First-principles data

La3PS2 [#71] was studied in r2SCAN, where its incompressibility equals 81 GPa.

RuCoAl [Cmcm] (+0.8% biaxial strain in the (001) plane) was studied in PET-OMat-S (machine-learned potential) (remark: without LO-TO splitting), where its ω_max(Γ) equals 399 1/cm.

YAsV2O8 [#119] was studied in LDA, where its directionally averaged hole effective mass (harmonic mean) equals 1.374 m_e.

Within BLYP, Zr3Au3Cu2 [#189] is found to have a density of states within about 0.2 eV of the Fermi energy of 1.035 states/eV per atom.

HfTiTe4 [#119] was studied in r2SCAN, where its mass density equals 6.656 g/cm³, its mean nearest-neighbor separation equals 2.792 Å, its unit cell dimension a equals 5.641 Å, its c-axis lattice parameter equals 11.55 Å and its mean distance between the Te site and its first-shell neighbors equals 2.812 Å.

Within PBEsol, Cs2AuSb [#63] is found to have a formation enthalpy of -0.5 eV/atom.

Within GLLB-SC, AlRhF6 [R-3] is found to have a computed bandgap energy of 3.7 eV.

Zr4TiHfN6 [#156] was studied in PBEsol, where its wavenumber of the lowest-lying optical phonon at the Brillouin zone centre (negative if imaginary) equals 85.30 1/cm, its basal-plane ρ_e-ph at 300 K equals 15.85 uOhm cm, its phonon-limited resistivity along the c axis at 300 K equals 17.75 uOhm cm, its λ equals 0.683 and its electron mean free path at 300 K equals 5.166 nm.

Within PBEsol, Ti3Mo2Si2C7 [#160] is found to have an incompressibility of 201 GPa.

MgSc2N [#166] was studied in optB86b-vdW, where its formation enthalpy equals -1.1 eV/atom.

Na2TlBiI6 [#146] was studied in r2SCAN+D4, where its computed bandgap energy equals 2.5 eV.

Ti3GeN2 [#194] was studied in optB88-vdW, where its density of states within about 0.4 eV of the Fermi energy equals 0.469 states/eV per atom.